DFT results

Q: What does LAK on r2SCAN geometries give for an O atom (bonded to 1 In, 1 Ga and 1 Zn; 2.57 Å from the defect) at interstitial H (charge -1; as H on metal; nearest metals Zn at 1.7 Å, Zn at 1.7 Å, Ga at 2.8 Å, Ga at 3.0 Å and Ga at 3.4 Å) in amorphous In-Ga-Zn oxide (In:Ga:Zn = 1:3:2) (remark: such values missed their lab check; a learned potential made the glass; usually not the lowest form at this charge)?
A: The quadrupole coupling C_Q of ¹⁷O is 4.37 MHz.

Task: estimate the r2SCAN + T-matrix and Boltzmann transport result for interstitial Cu in cubic gallium monoarsenide (charge +1, no free-carrier scattering, 1e20 defects/cm³) (remark: this method missed its lab check on dopants that give free carriers; the defect's scattering is probably a little low; rough, as an atom is too loosely held to be harmonic).
Answer: lattice thermal conductivity at 200 K 37.8 W/(m K), lattice thermal conductivity at 400 K 21.2 W/(m K) and lattice thermal conductivity at 600 K 14.6 W/(m K)